{"formula": "CaPt2Si2", "sg": "No. 139", "xc": "DFT-r2SCAN", "total magnetic moment per atom [Bohr magnetons per atom]": 0.00}
{"formula": "Y3Co2B2N3", "sg": "No. 139", "xc": "DFT-r2SCAN", "total magnetic moment per atom [Bohr magnetons per atom]": 0.00}
{"formula": "Ti3C2S", "sg": "P63/mmc", "xc": "DFT-r2SCAN", "total magnetic moment per atom [Bohr magnetons per atom]": 0.00}
{"formula": "Ti2Mo2In", "sg": "No. 139", "xc": "DFT-r2SCAN", "total magnetic moment per atom [Bohr magnetons per atom]": 0.00}
{"formula": "rock-salt GaN", "xc": "DFT-r2SCAN", "total magnetic moment per atom [Bohr magnetons per atom]": 0.00}
{"formula": "PrAu3In2", "sg": "P63/mmc", "xc": "DFT-PBEsol", "remark": "4f moments left out", "total magnetic moment per atom [Bohr magnetons per atom]": 0.00}
{"formula": "CaSn4Te5", "sg": "Cmmm", "xc": "r2SCAN+rVV10", "total magnetic moment per atom [Bohr magnetons per atom]": 0.00}
{"formula": "ZnGa3Al4", "sg": "P4/mmm", "xc": "DFT-r2SCAN", "total magnetic moment per atom [Bohr magnetons per atom]": 0.00}